DFT results

hexagonal close-packed Os, +2.25% biaxial strain in the (0001) plane | PBEsol | density of states within about 0.2 eV of the Fermi level 0.589 states/eV per atom | mean Fermi velocity 7.691 10⁵ m/s | energy relative to the unstrained cell 36.73 meV/atom | mean in-plane stress, positive in tension 17.63 GPa